Calculated properties

r²SCAN run on cubic yttrium oxide in Ia-3, cubic, point defect V_O, charge state +2 (remark: such values missed their lab check, which had only other elements) finished: initial-state Y 3d ΔBE referenced to the defect-free host (1 atom, distance to defect center 2.5 Å, algebraic minimum over 2 nonequivalent sites at that distance) = 0.62 eV, initial-state ΔEB(Y 3d) w.r.t. perfect crystal (avg. of 2 atoms at r = 2.5 Å from defect center, higher-valued of 2 site types at this r) = 0.73 eV, initial-state shift in Y 3d core-electron binding energy (ΔCEBE) from its perfect-crystal value, for a single atom 2.6 Å from the defect center = 0.75 eV